Calculated properties

We ran DFT (PBEsol) on cubic FeMn (space group Pm-3m) and found that its volume per atom is 10.6 A^3/atom.